First-principles data

crystal, space group, method, result
Ba2CuZn, R3m, PBEsol, atomic volume 35.4 Å3/atom
As2OS2, P1, r2SCAN+D3(BJ), cell length a 4.377 Å; unit-cell edge length b 5.484 Å; c lattice constant 8.744 Å; density ρ 3.694 g/cm3; ⟨dNN⟩ 2.083 Å; mean nearest-neighbour (NN) distance of sulfur for a coordination number of 2 2.299 Å